First-principles data

Gd₃GaC (Pm3̄m) was studied in PBEsol, where its density of states within about 0.2 eV of the Fermi level equals 0.523 states/eV per atom, its spin polarisation near the Fermi level equals -16.75 % and its largest spin moment on one atom equals 6.915 μB.